DFT results

formula	system	functional	remark	quadrupole coupling C_Q of ⁷¹Ga [MHz]	field-gradient asymmetry η
a-InGaZnO4 at a low density of 4.75 g/cm³	Ga atom (bonded to 5 O at 1.86 to 2.17 Å), defect-free quenched configuration #7	r²SCAN	such values missed their lab check; a learned potential made the glass	14.1	0.69